Simulation summary

DFT-LDA predicts that SiGe₉ (space group R3m, No. 160) has a ΔE_f of 0.00 eV/atom. PBE+U predicts that the Eu-Pd-Al compound Eu₂Pd₂Al (space group Fdd2, No. 43) has a ΔE_f of -0.69 eV/atom. MACE-MPA-0 (machine-learned potential) predicts that the indium gallium oxide InGa₃O₆ (space group R3, No. 146) has a ΔE_f of -1.90 eV/atom. MACE-MPA-0+D3(BJ) (machine-learned potential) gives the indium aluminum antimonide InAl₅Sb₆ (space group P31m, No. 157) a ΔE_f of -0.08 eV/atom. rev-vdW-DF2 predicts that Ge₂SbTe₂I₃ (space group Cmcm, No. 63) has a ΔE_f of -0.28 eV/atom. DFT-LDA predicts that CaSrTi2O6 (space group Fm-3m) has a ΔE_f of -3.56 eV/atom. DFT (PBE) predicts that the zirconium vanadium nitride ZrVN₂ (space group P3̄m1, No. 164) (remark: doubtful) has a ΔE_f of -1.07 eV/atom. DFT (PBE) predicts that the lead tin selenide PbSn₂Se₃ (space group P3̄m1, No. 164) has a ΔE_f of -0.48 eV/atom.